Simulation summary

## anatase titanium dioxide (I41/amd), point defect Co_Ti, charge +1, spin 1, about Cs symmetry, nucleus: Ti with 6 O at 1.93 to 1.97 Å, 3.72 Å from the atom with the most spin
r²SCAN on HSE06 geometries results
remark: a lower, rearranged state exists
net spin on the atom (in its Voronoi cell): 0.003 electrons

## the reaction CH3* → CH2* + H* on Al/Cu-terminated θ-CuAl2(101)
rev-vdW-DF2 results
C-H distance in the transition state (breaking bond): 1.92 Å
magnitude of the transition state's imaginary frequency (rigid slab): 881 cm-1
net Bader charge on the adsorbate in the transition state: -1.05 e
zero-point correction to the forward barrier: -0.14 eV

## α-cristobalite SiO2(101) surface with 4.9 single silanol groups per nm², band of the symmetric Ge-O stretch of OH bonded to Ge (one mode per cell) at the reacting site before the step Ge-O-H* + Hf(NMe2)4 → Ge-O-Hf(NMe2)3* + HNMe2 (earlier: GeCl4 binds at O-H and loses Cl as HCl, then H2O replaces the grafted group's Cl with OH, releasing HCl (three times)), in-plane cell area of 1.6 nm²
rev-vdW-DF2 results
remark: such values missed their lab check in r2SCAN+rVV10; less sure, as it couples to atoms that were held
harmonic wavenumber: 672 cm-1

## Ga2O3 with an amorphous structure, O atom (bonded to 3 Ga; 3.61 Å from the defect) at interstitial H (charge -1; as a hydroxyl; nearest metals Ga at 2.4 Å, Ga at 2.5 Å, Ga at 2.7 Å, Ga at 3.3 Å and Ga at 3.3 Å)
r²SCAN results
remark: not checked against measurements; a learned potential made the glass; metals trap two of the electrons; includes a lasting rearrangement of the glass; without the cell's charged background, about 0.2 eV higher per unit of positive charge; with the core hole its sign may differ
initial-state O 1s binding-energy shift (relative to its element's mean in the defect-free film): 0.14 eV
initial-state O 1s binding-energy shift (relative to the same atom without the defect): 0.07 eV

## hydrogenated amorphous silicon carbide (SiC:H) with 42% H (modelled as Si40C44H60), reaction Si-Si + H2S → Si-SH + H-Si of one molecule with one Si-Si bond, at one 2.31 Å bond picked as typical, with the attacked Si bonded to 1 H, 2 C and 1 Si, and the leaving Si to 2 C and 2 Si at angles of 103°, 113° and 114° to the bond
r²SCAN+rVV10 results
remark: not checked against measurements; the glass is a bond-switching model
energy of the molecule beside the bond before it reacts (relative to the free gas and the empty glass): 0.29 eV

## Ga3AlP4 (P-43m), Y on Al's site, an ordered alloy
r²SCAN results
Bader charge of the Y atom (defect charge 0): 1.83 e

## 4H-SiC (P63mc), Si on C's site next to interstitial O, 4H polytype, charge -2, on the C site with 4 Si at 1.88 to 1.90 Å, atom: O with 4 Si at 1.74 to 2.21 Å, part of the defect
PBEsol ΔSCF on r²SCAN geometries results
remark: such values missed their lab check
core-level O 1s binding-energy shift (relative to O on C's site at charge +2): -5.11 eV

## t-ZrO2 (101) slab in vacuum (P42/nmc, 6 cation layers), indexed on a 3.6 × 3.6 × 5.2 Å cell, with 2 H2O taken up on each face, doped with 1 Ti for Zr per 45 Å² cell, dopants in the middle layers
r²SCAN+rVV10 results
remark: not checked against measurements; sensitive to the arrangement of H
magnitude of the change on doping in the vacuum-level step: 0.02 eV

## Σ5 (310)[001] symmetric tilt CSL boundary in L1₂ Al3Sc with Sc substituted by Ta, 1.06 nm² per solute atom
PBEsol results
remark: not checked against measurements
Rice-Wang change in the work of separation per solute atom (negative if embrittling) (solute at its most stable site on either fracture surface): 0.15 eV

## gaseous hydridodimethylaluminium (AlHMe2), C atom (bonded to 3 H and Al; one of 2 alike), molecule in vacuo
all-electron r²SCAN ΔSCF on r²SCAN+rVV10 geometries results
remark: its lab check passed, but lacked some of these elements
core-level C 1s binding-energy shift (relative to C bonded to 4 H in gaseous CH4): -1.19 eV

## ZrHI3* → ZrI3* + H* on the Al-terminated D0₂₃ ZrAl3(110) surface
rev-vdW-DF2 results
remark: this method missed its lab check
activation barrier from the adsorbed reactant: 0.52 eV

## the aqueous oxidation of the Si-H bond of SiH(GeH3)2-H (a cluster model of SiGe) by H2O2 with NH3, 3 further explicit waters, etchant at 1 mol/L, its parts already together, multistep oxidation
ωB97M-V/C-PCM//B3LYP-D4 results
remark: this method missed its lab check
Gibbs energy of the reactant complex relative to the separated reactants (25 °C): 42.4 kJ/mol
Gibbs energy of the first transition state relative to the separated reactants (Si-O forms and H transfer, 25 °C): 66.0 kJ/mol
Gibbs energy of the intermediate relative to the separated reactants (adduct, 25 °C): 51.7 kJ/mol
Gibbs energy of the second transition state relative to the separated reactants (H-O forms, Si-H breaks and O-O breaks, 25 °C): 119.0 kJ/mol
Gibbs energy of the product complex relative to the separated reactants (25 °C): -381.5 kJ/mol

## single interstitial Co atom in a-Zr2Al2O7, most stable site in each amorphous cell, cell-averaged
PBEsol on r²SCAN geometries results
remark: not checked against measurements; a learned potential made the glass; an electronic state is unsure
transition level above valence band (+3/+2): 1.01 eV
transition level above valence band (+2/+1): 1.92 eV

## cubic molybdenum (Im-3m), Si-F complex (substitutional Si and off-center substitutional F on two Mo sites), 108-site cell, d_pair = 4.64 Å, site-to-site distance 4.46 Å, 1 host neighbor in common, CN(F–Mo) = 5
r²SCAN results
shortest F-Mo distance: 2.19 Å
displacement of F off the lattice site: 1.04 Å

## amorphous GaZnO_x (Ga/Zn = 2/1), O atom (bonded to 2 Ga and 1 Zn; 2.99 Å from the defect) at an O vacancy holding one H (charge +1; as H on metal; the missing O was bonded to 2 Ga and 1 Zn; nearest metals Ga at 1.6 Å, Zn at 1.9 Å, Ga at 2.1 Å, Zn at 3.4 Å and Zn at 3.7 Å)
HSE06 on r²SCAN geometries results
remark: such values missed their lab check; a learned potential made the glass
quadrupole coupling C_Q of ¹⁷O: 5.64 MHz

## saddle point for the gas-phase Mo(CH3O)Cl3 + CH3OH → Mo(CH3O)2Cl2 + HCl protonolysis reaction, reaction in the triplet state
ωB97X-D3(BJ) results
H-Cl distance (forming bond): 1.44 Å
H-Cl Mayer bond order (forming bond): 0.66

## amorphous In-Ga-Zn oxide (In:Ga:Zn = 1:3:6), Zn atom (bonded to 3 O and 1 H; to 4 O without the defect; 1.68 Å from the defect) at an O vacancy holding two H (charge +2; as one H on metal and a hydroxyl; the missing O was bonded to 4 Zn; nearest metals Zn at 1.8 Å, Zn at 2.1 Å, Zn at 2.7 Å, Zn at 2.9 Å and Ga at 3.5 Å)
HSE06 on r²SCAN geometries results
remark: such values missed their lab check; a learned potential made the glass
quadrupole coupling C_Q of ⁶⁷Zn: -10.9 MHz

## Rh (Fm-3m), free-standing 3.08 nm thick (111) film, 14 atomic layers, with 8 H atoms/nm² adsorbed in an ordered layer on the top face, 300 K, current along [1-21]
PBEsol on rescaled r²SCAN geometries results
remark: not checked against measurements; functionals differ widely on its moments
ballistic conductance per width: 68.5 G₀/nm
ballistic conductance per cross-sectional area: 1.74 ×10¹⁵ S/m²
ratio to the bulk's ballistic conductance per area: 0.748
ratio to the bulk's conductivity (at the same constant relaxation time): 0.581
ratio to the clean film's ballistic conductance (along the same crystal direction): 0.956

## P42/nmc-phase ZrO2 whose cation sites are 12.5% La and whose O sites are 3.12% vacant, the vacancies compensating the dopant, in-plane lattice fixed to the polar phase's (111) plane at 0% biaxial strain, most stable orientation of this phase, one Zr28La4O62 special quasirandom structure
PBEsol results
remark: the same calculation in r2SCAN+rVV10 missed its lab check; the polar phase is strongly distorted
energy relative to the polar Pca21 film: -28.8 meV per formula unit

## gaseous Sb(CF3)Cl2, name: dichloro(trifluoromethyl)antimony
G0W0@ωB97X-D3(BJ)//ωB97X-D3(BJ) results
binding energy of occupied level 1 (counted from the highest, with levels of like energy grouped): 10.6 eV

## gas-phase oxidative addition Ru(PhEt) + SiHCl3 → RuH(SiCl3)(PhEt), PhEt: ethylbenzene
collision theory for hard spheres 5 Å across results
remark: not checked against measurements; no saddle was found, and the real rate may be far lower; needs a change of spin, so may be far slower; may be far slower at low pressure
log10 of an upper bound on the rate constant in cm³ molecule⁻¹ s⁻¹ (100 °C, singlet path, high-pressure limit): -9.6
log10 of an upper bound on the rate constant in cm³ molecule⁻¹ s⁻¹ (200 °C, singlet path, high-pressure limit): -9.6
log10 of an upper bound on the rate constant in cm³ molecule⁻¹ s⁻¹ (300 °C, singlet path, high-pressure limit): -9.5
log10 of an upper bound on the rate constant in cm³ molecule⁻¹ s⁻¹ (400 °C, singlet path, high-pressure limit): -9.5

## monoclinic IGZO (P2/m), (N_O + V_Zn) complex, cation-ordered structure, O site coordinated by 2 Ga + 2 Zn, average distance 1.99 Å, total magnetic moment 1 μB for q = +2 and 2 μB for q = +1, metastable configuration for q = +2
HSE06 + one-dimensional multiphonon theory results
remark: the same atoms are lower as another defect; the carrier changes its orbital on the way; from an extrapolated curve; such values missed their lab check badly, and real capture can be far faster
direct multiphonon capture cross-section at 300 K (hole capture at charge +1): 1.1e-18 cm²
direct multiphonon capture cross-section at 150 K (hole capture at charge +1): 9.6e-20 cm²
direct multiphonon capture cross-section at 450 K (hole capture at charge +1): 3.2e-18 cm²
direct multiphonon capture coefficient at 300 K (hole capture at charge +1): 9e-12 cm³/s
activation energy of the capture cross-section near 300 K (hole capture at charge +1): 0.08 eV

## the reaction H2* → 2 H* on Ru(10-15) precovered with 1.8 dmbd per nm², 1.69 nm² cell, dmbd: 2,3-dimethylbutadiene
rev-vdW-DF2 results
remark: this method missed its lab check on clean surfaces' barriers; an adsorbed state may be short-lived; it may split as it lands; no saddle was found on the path
energy of the proposed path's top above the adsorbed reactant: 0.00 eV

## P42/nmc HfO2 containing 3.12% uncompensated V_O per O site, in-plane lattice fixed to that of the (001)-oriented polar phase under -2% biaxial strain, own lowest-energy orientation, Hf32O62 supercell
HSE06 on r²SCAN+rVV10 geometries results
remark: not checked against measurements
highest filled level relative to the polar Pca21 film's (aligned at the anions): 0.36 eV
lowest empty level relative to the polar Pca21 film's (aligned at the anions): 0.28 eV